1. Hf5ZrN6 (space group P2/m), Cl substituting for N (site 2 of 4), 1 in 12: MACE-MPA-0 (machine-learned potential) substitution energy 4.62 eV
2. intermetallic AgAl3, (010) thin film, roughly 12 Å in thickness, corresponding to a {110} face of the cubic parent: DFT (PBE) a-axis lattice constant 4.997 Å, b-axis lattice constant 5.027 Å, mean nearest-neighbour distance 2.796 Å, separation of the outermost nuclei along the surface normal 9.895 Å
3. MgH4ZnO4, free-standing 2D crystal: DFT-LDA ionisation energy 4.17 eV
4. PdNiIn3 (space group P3m1): DFT (PBE) (remark: doubtful: it includes the strain energy of another functional's geometry) E_f -0.24 eV atom⁻¹
5. DyLaRu6BC3 (space group P-6m2): DFT (PBE) density ρ 10.18 g/cc, mean nearest-neighbour distance 2.289 Å, a-axis lattice constant 5.541 Å, cell length c 5.855 Å, average distance from B to its 6 nearest neighbors 2.179 Å, average distance from C to its 6 nearest neighbors 2.165 Å
6. aluminum gallium nitride Al3GaN4 (space group Pm-3m), O_N defect (next to 6 Al), 1 of 16 replaced: PBE+rVV10L (remark: doubtful) net magnetic moment of the simulation cell (spin only) 0.186 μ_B, maximum local spin moment 0.028 μ_B
7. intermetallic AuCuSn2(11-20) surface (space group P-3m1), slab thickness = 8.6 Å: MACE-MPA-0 (machine-learned potential) surface formation energy 0.60 J/m2
8. cesium aluminum sulfide CsAlS2 (space group Fd-3m): MACE-MPA-0 (machine-learned potential) E_f -1.07 eV atom⁻¹